Calculated properties

r2SCAN meta-GGA gives BaLaNbO5 (P1, triclinic) a volume of 14.8 Å³/atom.
r2SCAN meta-GGA gives GaHf4Sb3 (R3, rhombohedral) a volume of 21.4 Å³/atom.